isolated slab with 5 metal-atom layers built from bulk ferroelectric Pca21 HfO2 in the (111) orientation, c-axis polarization, 2 H2O added to each side of the slab, in-plane cell area 45 Å²
functional: r²SCAN+rVV10
remark: not checked against measurements; sensitive to the arrangement of H; the k-mesh can miss a band edge
ionisation energy (polarization's positive face): 5.52 eV
ionisation energy (polarization's negative face): 7.16 eV
electron affinity (polarization's positive face): 1.93 eV
electron affinity (polarization's negative face): 3.57 eV
theoretical band gap (counting any surface states): 3.6 eV

isolated slab with 8 metal-atom layers built from bulk ferroelectric Pca21 ZrO2 in the (111) orientation, c-axis polarization, per 46 Å² cell: 1 extra F⁻ on the positive side, 1 F in place of O on the negative side
functional: one-shot HSE06 on r²SCAN+rVV10 orbitals and geometries
remark: not checked against measurements; the k-mesh can miss a band edge
ionisation energy (polarization's positive face): 7.89 eV
ionisation energy (polarization's negative face): 7.60 eV
electron affinity (polarization's positive face): 2.55 eV
electron affinity (polarization's negative face): 2.26 eV
theoretical band gap (counting any surface states): 5.3 eV

isolated slab with 4 metal-atom layers built from bulk ferroelectric Pca21 Hf0.5Zr0.5O2 in the (111) orientation, spontaneous polarization along c, Hf/Zr/Hf/Zr plane sequence, 4 H2O/45 Å² adsorbed on each face, 1 H⁺/45 Å² shifted from the + face to the − face
functional: one-shot HSE06 on r²SCAN+rVV10 orbitals and geometries
remark: not checked against measurements; some molecules are loosely bound and turn easily; sensitive to the arrangement of H; the k-mesh can miss a band edge
ionisation energy (polarization's positive face): 6.76 eV
ionisation energy (polarization's negative face): 6.15 eV
electron affinity (polarization's positive face): 1.14 eV
electron affinity (polarization's negative face): 0.53 eV
theoretical band gap (counting any surface states): 5.6 eV